DFT results

orthorhombic Nb2VZrHfN5 (space group Imm2)
functional: DFT-PBE
average DOS within approximately ±0.2 eV of the Fermi level: 0.485 states/eV per atom
spin polarization near the Fermi level: 1.12 %
largest single-site spin moment (m_max): 1.162 μB

In2Ga2P3Sb (space group Cm)
functional: PET-OMat-S (machine-learned potential)
E_f: -0.22 eV per atom

hexagonal AlGaIn2O6 (space group P-6m2)
functional: DFT-PBEsol
remark: without LO-TO splitting
top zone-centre optical mode: 717 cm⁻¹

K2GeO3 (space group C2/c)
functional: DFT-PBE
remark: doubtful
hole effective mass (harmonic mean over directions): 3.691 m_e